Computed values

a near-interface In vacancy at HfO2 on In-terminated InAs(001) (1.0 Å in from the HfO2-covered, cation-terminated bottom (001) surface of InAs, interface 2, site coordinated to 2 As and 2 O) was studied in TASK (remark: one site in one model; one charge is only metastable; the defect moves or rebonds away from this site; includes a wider rearrangement of the stack; the same calculation in HSE06 missed its lab check), where its defect transition level (-1/-2) above EV of InAs equals 1.26 eV and its defect transition level (-1/-3) above EV of InAs equals 0.90 eV.